Calculated properties

r²SCAN gives Ti substituting for Ta in TaPt2Ni (space group Pmmn) (1 in 8) a length of lattice vector a of 4.426 Å, a unit cell dimension b of 5.431 Å, a c of 4.797 Å, an average distance from the dopant site to its 12 nearest neighbors of 2.724 Å and a relative change in mean atomic volume of -0.401 %.
r²SCAN+D3(BJ) gives a vanadium atom occupying a Hf lattice site in trigonal Zr$_{2}$HfS$_{4}$Se$_{2}$ (space group P3m1) (1 in 4) a length of lattice vector a of 3.675 Å, a c of 17.86 Å, an average distance from the dopant site to its 6 nearest neighbors of 2.515 Å and a relative change in mean atomic volume of -1.488 %.
r²SCAN predicts that AuCu2GaTe4 (space group I-42m) has a length of lattice vector a of 6.044 Å and a c of 11.95 Å.
r²SCAN predicts that Ti$_\text{Ca}$ in orthorhombic Cu$_{4}$MgCa$_{2}$Si$_{3}$ (space group C222) (1 in 6) has a length of lattice vector a of 5.672 Å, a unit cell dimension b of 5.669 Å, a c of 10.20 Å, an average distance from the dopant site to its 17 nearest neighbors of 3.145 Å and a relative change in mean atomic volume of -2.491 %.
r²SCAN predicts that Sn substituting for Si in Ca2Pd6Si (space group R-3m) (1 in 4) has a length of lattice vector a of 5.783 Å, a c of 16.71 Å, an average distance from the dopant site to its 6 nearest neighbors of 2.549 Å and a relative change in mean atomic volume of 2.598 %.
r²SCAN predicts that monoclinic Y$_{6}$Ge$_{2}$BiTe$_{3}$ (space group C2/m) has a length of lattice vector a of 18.91 Å, a unit cell dimension b of 4.303 Å and a c of 8.717 Å.
GGA-PBEsol predicts that Ni substituting for Fe (site 1 of 3) in W2Fe3Al2 (space group R3m) (1 in 12) has a length of lattice vector a of 4.041 Å, a c of 19.65 Å, an average distance from the dopant site to its 11 nearest neighbors of 2.588 Å and a relative change in mean atomic volume of 0.435 %.
r²SCAN gives As$_\text{Sb}$ (site 3 of 4) in orthorhombic Al$_{2}$In$_{5}$Sb$_{7}$ (space group Imm2) (1 in 14) a length of lattice vector a of 4.535 Å, a unit cell dimension b of 31.71 Å, a c of 6.410 Å, an average distance from the dopant site to its 4 nearest neighbors of 2.670 Å and a relative change in mean atomic volume of -1.467 %.
r²SCAN gives B substituting for N in Hf2InN (space group R-3m) (1 in 7) a length of lattice vector a of 3.248 Å, a c of 22.32 Å, an average distance from the dopant site to its 6 nearest neighbors of 2.290 Å and a relative change in mean atomic volume of 1.409 %.
GGA-PBEsol predicts that Ru$_\text{In}$ in B2 InRh (1 in 16) has a length of lattice vector a of 3.181 Å, an average distance from the dopant site to its 8 nearest neighbors of 2.748 Å and a relative change in mean atomic volume of -0.781 %.
GGA-PBEsol gives triclinic Ti$_{4}$HfN (space group P-1) a length of lattice vector a of 5.172 Å, a unit cell dimension b of 5.633 Å and a c of 7.055 Å.
GGA-PBEsol gives tetragonal Ag$_{2}$Au$_{2}$Sr (space group I4/mmm) a length of lattice vector a of 4.111 Å, a c of 12.91 Å, a ρ of 10.61 g/cm3, an average nearest-neighbor distance of 2.831 Å and a shortest interatomic distance of 2.687 Å.
r²SCAN gives Br$_\text{Te}$ in monoclinic Cd$_{4}$S$_{3}$Te (space group Cm) (1 in 4) a length of lattice vector a of 15.85 Å, a unit cell dimension b of 4.272 Å, a c of 7.427 Å, an average distance from the dopant site to its 4 nearest neighbors of 2.875 Å and a relative change in mean atomic volume of 0.544 %.
r²SCAN predicts that Hg$_\text{In}$ in hexagonal Pb$_{3}$InZr$_{5}$ (space group P6$_{3}$/mcm) (1 in 4) has a length of lattice vector a of 8.894 Å, a c of 6.021 Å, an average distance from the dopant site to its 8 nearest neighbors of 2.928 Å and a relative change in mean atomic volume of -0.134 %.
r²SCAN predicts that Ag substituting for Zn in Cu2ZnSnS4 (space group I-42m) (1 in 4) has a length of lattice vector a of 5.423 Å, a c of 10.89 Å, an average distance from the dopant site to its 4 nearest neighbors of 2.487 Å and a relative change in mean atomic volume of 1.083 %.
r²SCAN predicts that rhombohedral Cu$_{2}$NiBa (space group R3m) has a length of lattice vector a of 4.196 Å, a c of 16.14 Å, a ρ of 6.539 g/cm3, an average nearest-neighbor distance of 2.557 Å and a shortest interatomic distance of 2.431 Å.
r²SCAN predicts that Ru$_\text{Rh}$ (site 2 of 2) in trigonal Rh$_{2}$SrP$_{2}$ (space group P3$_{2}$21) (1 in 12) has a length of lattice vector a of 6.727 Å, a c of 7.057 Å, an average distance from the dopant site to its 4 nearest neighbors of 2.274 Å and a relative change in mean atomic volume of -0.069 %.
r²SCAN gives tetragonal Bi$_{2}$Pd$_{9}$Hf (space group P4/mmm) a length of lattice vector a of 4.053 Å and a c of 12.25 Å.
HSE predicts that cubic Mg$_{2}$GeO$_{4}$ (space group Fd-3m) has a length of lattice vector a of 8.241 Å, a ρ of 4.397 g/cm3, an average nearest-neighbor distance of 1.859 Å and a mean separation ⟨d⟩ between germanium and its 4 closest neighbors of 1.777 Å. As measured, Mg2GeO4 (Fd-3m) has a = 8.255 Å (spinel) and a density of 4.389 g/cm³ (spinel, single crystal, 298 K).
r²SCAN gives V3AlC2 (space group P63/mmc) a length of lattice vector a of 2.903 Å and a c of 17.87 Å.
r²SCAN gives monoclinic CoFe$_{6}$Ge (space group C2/m) a length of lattice vector a of 7.022 Å, a unit cell dimension b of 4.053 Å, a c of 7.056 Å, a ρ of 8.187 g/cm3, an average nearest-neighbor distance of 2.450 Å and a mean separation ⟨d⟩ between iron and its 8 closest neighbors of 2.487 Å.
r²SCAN gives tetragonal Pd$_{9}$MnCa$_{2}$ (space group P4/mmm) a length of lattice vector a of 4.040 Å and a c of 12.02 Å.
r²SCAN predicts that tetragonal Pd$_{4}$Si (space group P4/nbm) has a length of lattice vector a of 5.543 Å, a c of 4.890 Å, a ρ of 10.03 g/cm3, an average nearest-neighbor distance of 2.412 Å and a shortest interatomic distance of 2.412 Å. When Pd4Si (amorphous) is measured, the density is 10.25 g/cm³.
r²SCAN predicts that orthorhombic InCu$_{10}$La (space group Pmmm) has a length of lattice vector a of 4.099 Å, a unit cell dimension b of 4.960 Å and a c of 8.643 Å.